At the r²SCAN level, an O atom (bonded to 1 In, 1 Ga and 1 Zn; 3.43 Å from the defect) at an O vacancy with one H 4.4 Å away (charge -1; as H on metal; the missing O was bonded to 3 In; the metals nearest to the vacant site are In at 1.5 Å, In at 2.2 Å, Ga at 2.5 Å, In at 2.7 Å and In at 3.5 Å) in amorphous In-Ga-Zn oxide (In:Ga:Zn = 3:1:2) (remark: such values missed their lab check; a learned potential made the glass; it may ionize in a larger cell; metals trap two of the electrons, and in HSE06 such forms are almost never as stable as charge +1; includes a lasting rearrangement of the glass) shows a C_Q(¹⁷O) of 3.05 MHz and a quadrupole asymmetry parameter η of 0.73.